At the r²SCAN with a full core hole level, an O atom (neighbours In at 2.03 Å (which has 4 O), In at 2.12 Å (5 O), In at 2.25 Å (5 O), In at 2.30 Å (6 O); 1.85 Å from the defect) at an O vacancy (charge +2; the missing O was bonded to 2 In and 1 Zn; nearest metals In at 2.3 Å, In at 2.4 Å, Zn at 2.8 Å, In at 2.8 Å and In at 3.1 Å) in amorphous mixed oxide of indium, gallium and zinc in the atomic proportions 2:1:2 (1 eV broadening, energies calibrated against the measured ZnO peak) (remark: not checked against measurements; a learned potential made the glass) shows a maximum cross-section σ_max of the 1st of 3 O K-edge absorption peaks of 1.33 Mb, an oxygen K-edge photoabsorption cross section at peak 2 of 3 of 0.55 Mb and an absolute height of the 3rd of 3 oxygen K-edge absorption peaks of 0.58 Mb.
At the r²SCAN with a full core hole level, an O atom (neighbours Zn at 1.92 Å (which has 4 O), In at 2.23 Å (6 O), In at 2.24 Å (5 O), In at 2.38 Å (6 O)) in amorphous In-Zn oxide (In:Zn = 1:3) (defect-free, quenched sample 2, 1 eV broadening, energy scale calibrated to ZnO's measured peak) (remark: not checked against measurements; a learned potential made the glass) shows a maximum cross-section σ_max of the 1st of 2 O K-edge absorption peaks of 1.09 Mb and an oxygen K-edge photoabsorption cross section at peak 2 of 2 of 0.81 Mb.
According to LAK with a full core hole on r²SCAN geometries, an O atom (neighbours Ga at 1.82 Å (which has 4 O), Zn at 2.04 Å (5 O), In at 2.20 Å (6 O)) in amorphous mixed oxide of indium, gallium and zinc in the atomic proportions 2:2:1 (defect-free quenched configuration #1, spectral broadening 1 eV, measured ZnO peak used as the energy calibration standard) (remark: not checked against measurements; a learned potential made the glass) has a maximum cross-section σ_max of the 1st of 3 O K-edge absorption peaks of 1.14 Mb, an oxygen K-edge photoabsorption cross section at peak 2 of 3 of 0.89 Mb and an absolute height of the 3rd of 3 oxygen K-edge absorption peaks of 0.27 Mb.
At the r²SCAN with a full core hole level, an O atom (neighbours Ga at 1.90 Å (which has 4 O), Zn at 2.02 Å (5 O), Zn at 2.07 Å (4 O), Zn at 2.10 Å (5 O); 3.96 Å from the defect) at an O vacancy (charge 0; the missing O was bonded to 1 In, 1 Ga and 1 Zn; nearest metals Ga at 1.4 Å, Zn at 1.5 Å, In at 2.8 Å, Ga at 3.3 Å and Zn at 3.5 Å) in amorphous In-Ga-Zn oxide (In:Ga:Zn = 1:1:4) (1 eV broadening, energy scale calibrated to ZnO's measured peak) (remark: not checked against measurements; a learned potential made the glass) shows a maximum cross-section σ_max of the 1st of 3 O K-edge absorption peaks of 1.13 Mb, an oxygen K-edge photoabsorption cross section at peak 2 of 3 of 0.81 Mb and an absolute height of the 3rd of 3 oxygen K-edge absorption peaks of 0.52 Mb.